[TaO(OH)$_{4}$(H$_{2}$O)]⁻ + C$_{6}$H$_{6}$O = [Ta(C$_{6}$H$_{5}$O)(OH)$_{5}$]⁻ + H$_{2}$O (aqueous), ligand, in any protonation state: phenolate by LC-ωPBE-D3(BJ)/SMD//B3LYP-D4 with no outer waters (remark: not checked against measurements, and ωB97M-V/SMD's mean absolute error on binding constants is 9.3 log units) -> log_10 K (25 °C) 2.1
[Pt(OH)$_{4}$(H$_{2}$O)$_{2}$](aq) + CH$_{3}$N$_{5}$(aq) = [Pt(CH$_{3}$N$_{5}$)(OH)$_{4}$(H$_{2}$O)](aq) + H$_{2}$O, ligand, in any protonation state: 5-aminotetrazolate by r2SCAN-D4/SMD//B3LYP-D4 with no outer waters (remark: not checked against measurements, and ωB97M-V/SMD's mean absolute error on binding constants is 9.3 log units) -> log_10 K (25 °C) 8.5